First-principles data

A H interstitial defect in alpha-BeO (defect charge of +1) was studied in DFT (r2SCAN) (remark: rough, as an atom is too loosely held to be harmonic), where its H self-force constant along the softest principal axis equals 1.2 eV/Å², its H self-force constant in the principal direction of intermediate stiffness equals 1.2 eV/Å² and its H self-force constant along the stiffest principal axis equals 53.8 eV/Å².

Within DFT (r2SCAN), H replacing O in monoclinic HfO2 [P2_1/c] (threefold-coordinated O site, +1 charge state) is found to have a H self-force constant along the softest principal axis of 2.1 eV/Å², a H self-force constant in the principal direction of intermediate stiffness of 4.6 eV/Å² and a H self-force constant along the stiffest principal axis of 7.0 eV/Å².

H replacing O in tetragonal rutile SnO2 (defect charge of +1) was studied in DFT (r2SCAN) (remark: rough, as a distortion around the defect is nearly unstable), where its H self-force constant along the softest principal axis equals 2.3 eV/Å², its H self-force constant in the principal direction of intermediate stiffness equals 2.4 eV/Å² and its H self-force constant along the stiffest principal axis equals 4.1 eV/Å².

Within DFT (r2SCAN), a H interstitial defect in β-Si3N4 (defect charge of +1) is found to have a H self-force constant along the softest principal axis of 6.7 eV/Å², a H self-force constant in the principal direction of intermediate stiffness of 6.7 eV/Å² and a H self-force constant along the stiffest principal axis of 20.2 eV/Å².

A H interstitial defect in diamond cubic Si [Fd-3m] (defect charge of +1) was studied in DFT (PBEsol) (remark: rough, as an atom is too loosely held to be harmonic; rough, as it relaxed to another structure than r2SCAN's; that move may be an artifact of one k-point; rough, as its distortion may be an artifact of one k-point), where its H self-force constant along the softest principal axis equals 0.3 eV/Å², its H self-force constant in the principal direction of intermediate stiffness equals 1.9 eV/Å² and its H self-force constant along the stiffest principal axis equals 13.1 eV/Å².

Within hybrid DFT (HSE06), H on P's site in zinc-blende InP [F-43m] (neutral, H relaxed off the site, like an interstitial beside a vacancy) is found to have a H self-force constant along the softest principal axis of 1.3 eV/Å², a H self-force constant in the principal direction of intermediate stiffness of 1.6 eV/Å² and a H self-force constant along the stiffest principal axis of 3.5 eV/Å².

Within hybrid DFT (HSE06), a H interstitial defect in BN [F-43m] (zero net charge, N↑ − N↓ = 1) (remark: from a small supercell, whose images affect the defect strongly) is found to have a H self-force constant along the softest principal axis of 3.7 eV/Å², a H self-force constant in the principal direction of intermediate stiffness of 3.7 eV/Å² and a H self-force constant along the stiffest principal axis of 28.6 eV/Å².

Within DFT (r2SCAN), a H interstitial defect in zinc-blende AlAs [F-43m] (defect charge of +1) (remark: rough, as an atom is too loosely held to be harmonic) is found to have a H self-force constant along the softest principal axis of 0.3 eV/Å², a H self-force constant in the principal direction of intermediate stiffness of 0.3 eV/Å² and a H self-force constant along the stiffest principal axis of 16.5 eV/Å².

Within DFT (r2SCAN), interstitial H in zinc-blende AlP [F-43m] (charge +1) (remark: rough, as an atom is too loosely held to be harmonic) is found to have a H self-force constant along the softest principal axis of 0.3 eV/Å², a H self-force constant in the principal direction of intermediate stiffness of 0.3 eV/Å² and a H self-force constant along the stiffest principal axis of 20.5 eV/Å².

Within hybrid DFT (HSE06), H replacing N in wurtzite GaN (uncharged defect, hydrogen relaxed away from the ideal site, effectively an interstitial with an adjacent vacancy) (remark: from a small supercell, whose images affect the defect strongly) is found to have a H self-force constant along the softest principal axis of 2.1 eV/Å², a H self-force constant in the principal direction of intermediate stiffness of 2.4 eV/Å² and a H self-force constant along the stiffest principal axis of 11.2 eV/Å².

Within hybrid DFT (HSE06), interstitial H in zinc-blende BP [F-43m] (charge -1) (remark: from a small supercell, whose images affect the defect strongly) is found to have an on-site IFC of H (isotropic) of 4.6 eV/Å².

H replacing P in zinc-blende GaP [F-43m] (uncharged defect, hydrogen relaxed away from the ideal site, effectively an interstitial with an adjacent vacancy) was studied in DFT (PBEsol), where its H self-force constant along the softest principal axis equals 1.5 eV/Å², its H self-force constant in the principal direction of intermediate stiffness equals 1.9 eV/Å² and its H self-force constant along the stiffest principal axis equals 3.2 eV/Å².

Within DFT (PBEsol), interstitial H in C [Fd-3m] (neutral, 1 unpaired electron) (remark: from a small supercell, whose images affect the defect strongly) is found to have a H self-force constant along the softest principal axis of 3.4 eV/Å², a H self-force constant in the principal direction of intermediate stiffness of 3.4 eV/Å² and a H self-force constant along the stiffest principal axis of 28.4 eV/Å².

Within DFT (PBEsol), H replacing As in cubic BAs [F-43m] (charge state 0, optimized geometry with off-center H) (remark: from a small supercell, whose images affect the defect strongly) is found to have a H self-force constant along the softest principal axis of 2.4 eV/Å², a H self-force constant in the principal direction of intermediate stiffness of 2.4 eV/Å² and a H self-force constant along the stiffest principal axis of 22.9 eV/Å².

Within hybrid DFT (HSE06), interstitial H in diamond-cubic Ge [Fd-3m] (charge +1) (remark: rough, as an atom is too loosely held to be harmonic) is found to have a H self-force constant along the softest principal axis of 0.4 eV/Å², a H self-force constant in the principal direction of intermediate stiffness of 0.4 eV/Å² and a H self-force constant along the stiffest principal axis of 13.7 eV/Å².

H replacing Sb in GaSb-I (q = -2, H displaced from the lattice site on relaxation, similar to a vacancy–interstitial complex) was studied in hybrid DFT (HSE06) (remark: from a small supercell, whose images affect the defect strongly; rough, as an atom is too loosely held to be harmonic), where its H self-force constant along the softest principal axis equals 0.8 eV/Å², its H self-force constant in the principal direction of intermediate stiffness equals 1.9 eV/Å² and its H self-force constant along the stiffest principal axis equals 10.1 eV/Å².

H replacing O in rock-salt MgO (defect charge of +1) was studied in hybrid DFT (HSE06), where its on-site IFC of H (isotropic) equals 3.6 eV/Å².